First-principles data

The La_Hf-Vac_O complex in ordered Hf0.5Zr0.5O2 (Pc) (polar orthorhombic phase, Hf and Zr in alternate (001) planes, charge 0, spin 1/2, on the O site with 2 Hf and 1 Zr at a mean 2.11 Å, about C1 symmetry, nucleus: Zr with 6 O at 2.04 to 2.23 Å, with the most spin) was studied in DD-PBE0 on HSE06 geometries (remark: the isotropic part lacks core polarization), where its ⁹¹Zr dipolar hyperfine term T (A∥ = a_iso + 2T) equals -14.9 MHz.

The Cl_O-La_Zr complex in baddeleyite (ZrO2) (charge -1, spin 1/2, on the O site with 3 Zr at a mean 2.09 Å, about C1 symmetry, nucleus: Zr with 7 O at 2.06 to 2.30 Å, 3.09 Å from the atom with the most spin) was studied in DFT-HSE06 (remark: hardly checked against measurements for such a metal; the orbital term is left out, and may be large; the isotropic part lacks core polarization), where its ⁹¹Zr dipolar hyperfine term T (A∥ = a_iso + 2T) equals -7.00 MHz.